According to DFT-r2SCAN, Mg15Hf16ZrN32 (P-4m2) has a magnetization M of 0.00 μB/atom.